Computed values

Task: estimate the BLYP result for Pt₂CuZn in P4/mmm.
Answer: electronic density of states near the Fermi level (within about 0.4 eV) 0.517 states/eV per atom